Calculated properties

We ran r²SCAN with HSE06 band edges on chlorine in an interstitial position in cubic GaP (at the chemical-potential limit giving the lowest formation energy, Δμ(Cl) = -1.4 eV (elemental reference)) (remark: a lower state may be missing; not checked against measurements) and found that its formation energy (charge +1, Fermi level at VBM) is 2.70 eV, its formation energy (charge -1, Fermi level at VBM) is 5.93 eV and its formation energy with the Fermi level at midgap is 3.83 eV. When an O vacancy with added H (charge -1; 1.1 Å into the Si from the interface; nearest its centre are H at 1.5 Å, Si at 1.6 Å and Si at 1.7 Å) in a stack of model 2 of the SiO$_2$/Si(001) interface is calculated with PBEsol on HSE06 geometries (remark: atoms' shifts narrowly missed their lab check; one small model of the interface; the passivant doesn't stay bonded at the defect), the initial-state O 1s XPS shift produced by the defect at a single atomic site 4.4 Å from its center is -0.25 eV, the initial-state Si 2p core-level shift (CLS) in binding energy due to the defect for a single atom at 4.5 Å from its centre (3rd highest in value of 3 inequivalent sites there) is -1.93 eV, the change in Si 2p binding energy on introducing the defect (initial-state model, single-atom value, 2nd highest among 3 kinds of site 4.5 Å from the defect centre) is -0.46 eV, the initial-state Si 2p BE shift due to the defect for the atom with the highest of 3 distinct values 4.5 Å from its center is -0.27 eV and the initial-state O 1s XPS shift produced by the defect at a single atomic site 4.9 Å from its center is -0.30 eV. We ran r2SCAN meta-GGA on a Ga atom (bonded to 4 O; 3.49 Å from the defect) at an O vacancy holding two H (charge +2; as one H on metal and a hydroxyl; the missing O was bonded to 2 In, 1 Ga and 1 Zn; nearest metals Zn at 2.0 Å, Ga at 2.1 Å, In at 2.5 Å, In at 2.9 Å and Ga at 3.2 Å) in amorphous In-Ga-Zn oxide (In:Ga:Zn = 1:2:1) (remark: such values missed their lab check; a learned potential made the glass) and found that its quadrupole interaction constant C_Q of the ⁷¹Ga nucleus is 12.8 MHz and its EFG asymmetry parameter η is 0.75. We ran scalar-relativistic r²SCAN on an isolated neutral Si–Mo atom pair (lowest-energy electronic state found) and found that its E(next) − E(lowest) for the electron configurations found at R = 1.8 Å is 0.12 eV, its E(next) − E(lowest) for the electron configurations found at R = 2 Å is 0.18 eV and its E(next) − E(lowest) for the electron configurations found at R = 2.2 Å is 0.09 eV. When an O atom (bonded to 3 In and 1 Ga; to 2 In, 1 Ga and 1 Zn without the defect; 2.78 Å from the defect) at an O vacancy (charge +2; the missing O was bonded to 2 In and 1 Zn; nearest metals Zn at 2.1 Å, In at 2.4 Å, In at 2.4 Å, Zn at 3.0 Å and In at 3.3 Å) in amorphous In-Ga-Zn oxide (In:Ga:Zn = 5:1:6) is calculated with LAK on r²SCAN geometries (remark: such values missed their lab check; a learned potential made the glass; includes a lasting rearrangement of the glass), the ¹⁷O C_Q is 2.30 MHz. We ran PBE0-D3(BJ)//ωB97X-D3(BJ) on the gas-phase dissociative ionization e⁻ + AuMe(PMe3) → AuMe⁺ + PMe3 + 2 e⁻ (remark: not checked against measurements) and found that its thermochemical onset at 0 K is 11.39 eV. When W at the Σ5 (210)[001] symmetric tilt grain boundary of Cu (fcc) (taking the place of copper atoms, 3.5 solute atoms per square nanometre) is calculated with LAK + Landauer transport (remark: the same calculation in r2SCAN missed its lab check on pure metals' clean boundaries; may not be converged), the solute contribution to the specific grain boundary resistance is 0.632 fΩ m², the ASR (area-specific resistance) is 0.777 fΩ m², the mean electron reflection probability is 47.3 % and the Landauer conductance per unit area is 0.6089 ×10¹⁵ S/m². We ran r2SCAN meta-GGA on an O atom (bonded to 4 Zn; 3.37 Å from the defect) at an O vacancy holding one H (charge -1; as H on metal; the missing O was bonded to 4 Zn; nearest metals Zn at 1.6 Å, Zn at 1.8 Å, Zn at 1.9 Å, Zn at 2.1 Å and Zn at 2.9 Å) in a-GaZnO (Ga:Zn = 1:2) (remark: such values missed their lab check; a learned potential made the glass; it may ionize in a larger cell; metals trap two of the electrons, and in HSE06 such forms are almost never as stable as charge +1) and found that its ¹⁷O C_Q is -2.57 MHz and its EFG asymmetry parameter η is 0.07.